Calculated properties

According to DD-r2SCAN, P on Si's site next to Y on Hf's site in HfSiO4 (I41/amd) (in its lowest form at each charge) (remark: the supercell may bias an open shell's anisotropy; not checked against measurements) has a strain derivative of the defect formation energy, dE_f/dε, for biaxial tension in the (001) plane, q = +1, EF at the VBM of -243 meV/%, a rate of change of the formation energy with uniaxial-stress tensile strain along [100], q = +1, Fermi energy at the valence band edge, lowest value over orientations of -146 meV/% and a max. dE_f/dε over orientations (uniaxial stress ∥ [100], tensile ε > 0, q = +1, EF = E_VBM) of -85 meV/%. At the rev-vdW-DF2 level, the band of the C-C stretch of CH bonded to two C and Ru (mixed with the bend of CH bonded to two C and Ru; the highest in wavenumber of 4 such; 4 modes per cell) at the reacting site after the step RuCp2 → C10H9Ru* + H* (RuCp2 dissociates at a C-H bond of a ring) on pristine Ru(0001) (A_cell = 1.0 nm²) (remark: not checked against measurements; the product may have lower forms) shows an IIR per cell (E ⊥ surface) of 0.1 km/mol. According to RPBE, volume diffusion of platinum in iridium (remark: the same calculation in r2SCAN missed its lab check) has a substitutional platinum energy relative to the most stable platinum state there of 0.00 eV and an energy of substitutional Pt paired with an Ir-site vacancy, relative to the lowest-energy Pt state there of 1.42 eV. At the r2SCAN level, cleavage on the (111) plane of PbTe (Fm-3m) (cut between atomic planes 1.89 Å apart, with Te outermost on one side and Pb on the other) shows an areal density of broken bonds of 16.2 per nm² and a longitudinal modulus along the plane normal of 63 GPa. At the r2SCAN level, the In–vacancy pair (In_Ge–Va_Ge) in germanium (Ge) (at the measured lattice, charge -1, atom: Ge with 3 Ge at 2.46 to 2.49 Å and 1 In at 2.83 Å, 2.2 Å from the defect) (remark: the ground state's spin is unsure) shows a ground-state partial charge on germanium from Bader analysis of -0.09 e and a Ge Bader charge variation ΔQ with respect to the perfect lattice of -0.09 e. At the rev-vdW-DF2 level, an ordered monolayer of the alkyne C8H6 (R-C≡CH → RCC* + ½ H2, R = phenyl) on clean silver (111) surface (3.97 molecules per square nanometre, with 2 in the computational cell) (remark: this kind of calculation missed its lab check; such tilts were far too large) shows an average tail tilt angle from the surface normal of 39.5 deg. At the ωB97M-V//ωB97X-D3(BJ) level, the gas-phase addition MoO2Cl2 + HBr → MoO(OH)BrCl2 (remark: not checked against measurements) shows a singlet TS enthalpy relative to isolated reactants (T = 298 K) of 60.2 kJ/mol. According to RPBE on r2SCAN geometries, Ga_i in amorphous Ta₄₀W₃₅Si₂₅ (optimized from starting points in the largest free-volume pockets, avg. over sites) (remark: the same calculation in r2SCAN missed its lab check; a learned potential made the glass; other atoms move most in some hops; some hops don't start from their lowest state; an estimate, as the glass settled further at some sites; the glass settled further at some sites; single hops understate the barrier to diffusion) has a solution energy at the easiest hop's saddle against bulk Ga of 1.93 eV. According to r2SCAN ΔSCF on r2SCAN+rVV10 geometries, a surface Mo atom (bonded to 10 Mo, and to Si and I of the adsorbate; 0.1 Å above the adsorbate-free surface's top heavy atom; one of 3 alike) beside reacted SiI4 (split into Si (on Mo) and 4 × I (on Mo)) on bare Mo(110) (coverage 0.89 per nm²) (remark: its lab check passed, but had no case like this; other products may be lower) has a BE(Mo 3d5/2) relative to the Fermi edge with single-line experimental calibration of 227.76 eV, a Mo 3d5/2 chemical shift referenced to the substrate's own Mo 3d5/2 line of -0.13 eV, a Mo 3d5/2 initial-state shift vs. the substrate line of -0.08 eV and a relaxation contribution to the Mo 3d5/2 chemical shift with respect to the substrate peak of -0.05 eV. At the PBEsol level, the Se–vacancy complex (Se_As–Va_As) in gallium(III) arsenide (GaAs) (minimum-energy geometry along the jump path) (remark: a rival form or path lies close; the same calculation in r2SCAN missed its lab check) shows a ΔV_rel (q = -2, EF = EV) of -11.8 Å³ and a defect relaxation volume in charge state -2 at EF = E_CBM of -46.0 Å³. According to rev-vdW-DF2, the reaction SiFI2* → SiFI* + I* on Si/Ti-terminated Ti5Si3(0001) (remark: the program warned about an electronic state; the barrier may be far too high, as the path may not begin at the reactant's lowest pose) has a stretched Si-I bond length in the TS geometry (bond breaking) of 3.05 Å, an imaginary frequency of the transition state (magnitude, rigid slab) of 28 cm^-1, a net Bader charge of the adsorbate at the transition state of -0.95 e and a ZPE correction to Ea,fwd of -0.02 eV. According to harmonic transition-state theory on RPBE//rev-vdW-DF2, the reaction Ni(PF3)* → Ni* + PF3* on Ni-terminated δ-Ni2Si(100) (axes b < a < c) precovered with 8.6 SiCl per nm² (lateral cell area: 1.05 nm²) (remark: the layer rearranges into a higher form than its reference, and a lower one may exist; the layer has a lower arrangement that the search missed) has a log10 kf(200 °C) in s⁻¹ of 12.5, a log10 kf(300 °C) in s⁻¹ of 12.7 and a log10 kf(400 °C) in s⁻¹ of 12.9. At the HSE06 level, Mo on Ge's site in rutile GeO2 (P42/mnm) (charge 0, spin 1, about D2h symmetry, nucleus: Mo with 6 O at 1.97 to 1.99 Å, part of the defect and with the most spin) shows a Voronoi atomic spin population ρ of 1.569 electrons, a site-projected net spin of s character (PAW sphere) of 0.008 electrons, a p-projected spin magnetization within the atom's PAW sphere of -0.001 electrons, an integrated d spin density inside the atomic PAW sphere of 1.469 electrons and an atomic f spin population ρf (PAW sphere) of 0.002 electrons. According to r2SCAN, the C–H complex (C_As–Hᵢ) in cubic boron arsenide (charge -1, C3v symmetry, local vibrational mode: the 7th highest of 7 found about its light atoms, 2-fold degenerate, in a phonon gap) (remark: its lab check passed, but had no case like this; further local modes may be missing) has an ω_harm of 405 cm^-1 and a harmonic LVM frequency (defect carbon as ¹³C instead of ¹²C) of 399 cm^-1. At the PBE0-D3(BJ) on r2SCAN+rVV10 geometries level, the reaction Hf-O + NH3 → Hf-NH2 + H-O of one molecule with one Hf-O bond in Hf₂Si₂O₅N₂ in the amorphous state (at one 1.89 Å bond picked as typical, with the attacked Hf bonded to 3 O and 2 N, and the leaving O to 1 Si and 1 Hf at an angle of 157° to the bond) (remark: a learned potential made the glass) shows a theoretical band gap at Γ of the host cell before the molecule is added of 4.96 eV and a theoretical supercell band gap at Γ with the unreacted molecule nearby of 4.99 eV. At the RPBE//r2SCAN+rVV10 level, the reaction O-AlEt2* + O3 → O-AlEt(OOOEt)* (oxidant's insertion; following O-H* + AlEt3 → O-AlEt2* + C2H6; the grafted Al is bonded to one O and one OH of the surface) on α-Al₂O₃(0001), hydroxylated, 15.3 bridging OH groups/nm² (lateral cell area of 1.37 nm²) (remark: not checked against measurements) shows an overall reaction energy, from the separated reactants to the product of -2.96 eV. At the PW6B95-D3(BJ)//ωB97X-D3(BJ) level, the reactant complex of the gas-phase ligand exchange HfH3(CH3O) + AlH3 → HfH4 + AlH2(CH3O) (singlet) (remark: not checked against measurements) shows a relative enthalpy ΔH at 298 K (isolated reactants taken as zero) of -175.8 kJ/mol. At the HSE06-D3(BJ)//r2SCAN+rVV10 level, the reaction Zr(C2H5)3* + F* + C2H6(g) → Zr(C2H5)4* + HF(g) at a top Zr atom (originally bonded to 6 F; already out on the surface, 6.4 Å from its lattice site) on m-ZrO₂(-111) fluorinated to 18.0 F per nm² (rebuilt surface, 1.33 nm² simulation cell) (remark: not checked against measurements; includes a rearrangement of the surface; the surface has many rebuilt forms, and lower ones may exist; the surface is metastable, as it has a lower form) shows a reaction energy of the ligand's uptake of 2.82 eV. At the DD-PBE0 level, H_i defect in amorphous In-Ga-Zn oxide, cation ratio In:Ga:Zn = 2:2:1 (averaged over samples, Fermi level at EC, chemical potential from ½H₂) (remark: a learned potential made the glass; the activation energy is too high, to judge by measurements) shows an E_form,min + E_mig (long-range), charge +1 of 0.63 eV. According to RPBE on r2SCAN geometries, vacancy-mediated In diffusion in iridium monosilicide (IrSi) (Pnma) (replacing silicon, paired with a silicon vacancy, b the shortest and c the longest axis) (remark: the same calculation in r2SCAN missed its lab check; an upper bound) has an activation energy of diffusion at a fixed vacancy concentration of 0.96 eV. According to r2SCAN+rVV10//rev-vdW-DF2, ring cleavage of surface-bound cyclo[CCCCHCHCH] to give the open-chain species CCHCHCHCC* on Rh(100) (remark: not checked against measurements) has a ΔE of reaction with adsorbates at infinite separation of -1.61 eV. According to PBEsol, Pca2₁ HfO₂ with Sc on 12.5% and Mo on 6.25% of the cation sites (unstressed, disorder represented by a single Hf₂₆Sc₄Mo₂O₆₄ quasirandom cell) (remark: not checked against measurements) has a VRH bulk modulus of 189 GPa and a shear modulus (Voigt–Reuss–Hill average) of 100 GPa. At the LAK on r2SCAN geometries level, an O atom (bonded to 3 In at 2.00 to 2.07 Å) in a-InGaZnO (In:Ga:Zn = 3:1:1) (undefected host, quenched structure no. 7) (remark: such values missed their lab check; a learned potential made the glass) shows a ¹⁷O QCC (C_Q) of 4.71 MHz. At the optB86b-vdW on r2SCAN geometries level, vacancy-mediated Pt diffusion in vanadium mononitride (VN) (P-6m2) (replacing nitrogen, with a nitrogen-site vacancy as its partner) (remark: the same calculation in r2SCAN missed its lab check; may not be converged with the cell's size; an upper bound) shows an activation energy of diffusion at a fixed vacancy concentration of 2.38 eV.